r2SCAN meta-GGA run on L12 TiIr3 (Pm-3m) finished: calculated band gap = 0.00 eV
HSE06 hybrid DFT run on Ca₂SiTeZn (#194) finished: calculated band gap = 0.27 eV
HSE06 hybrid DFT run on Bi₂Cs₅PSn (#62) finished: calculated band gap = 0.99 eV
HSE06 hybrid DFT run on CaLa(O2)2F (Cm) finished: calculated band gap = 4.78 eV
DD-r2SCANH with spin-orbit coupling run on Bi₂CaO₆ (#162) finished: calculated band gap = 3.53 eV
HSE06 hybrid DFT run on B₂BeS₄ (#121) finished: calculated band gap = 2.67 eV
DD-r2SCANH with spin-orbit coupling run on InO₄Ta (#109) finished: calculated band gap = 5.20 eV
HSE06 hybrid DFT run on CuInSTe (#24) finished: calculated band gap = 0.81 eV